First-principles data

formula & symmetry & case & functional & result \\
\hline
TaO2I & #63 & temperature: 300 & r2SCAN+rVV10 & c-axis lattice thermal conductivity at 300 K from the Boltzmann transport equation with r2SCAN 16.05 W/mK \\
MgSe & #194 & temperature: 300, carriers: holes, doping: 19 & AMSET in r2SCAN with spin-orbit coupling & AMSET thermopower at 300 K for 10¹⁹ cm⁻³ hole doping 189 μV K⁻¹ \\
Li2MnBr6 & #162 & - & r2SCAN+U & largest local moment 3.99 μ_B; μ_0M_s 0.16 T; magnitude of the spin polarisation P at the Fermi energy 95 %; energy gain of the FM state over the most stable alternative spin configuration 12 meV per magnetic atom \\
Rb2PtS2 & #71 & - & r2SCAN+rVV10 & dimensionless Fröhlich parameter α (electrons) 2.28; electron Fröhlich polaron binding energy E_pol 43.4 meV; Fröhlich coupling constant for holes 2.78; hole Fröhlich polaron binding energy E_pol 53.7 meV; mean longitudinal optical phonon energy ħω_LO 19 meV; static relative permittivity εs entering the polaron model 7.8 \\